| crystal | space group | functional | remark | total magnetic moment per atom [μB per atom] |
|---|---|---|---|---|
| LaO3 | Cmcm | r2SCAN | the magnetic order is undecided | 0.0 |
| V4MgO10 | P-1 | r2SCAN+U | the magnetic order is undecided | 0.1 |
| Ti2FeO5 | Cmcm | r2SCAN+U | - | 0.0 |
| Al2GaAs3 | Cc | r2SCAN | - | 0.0 |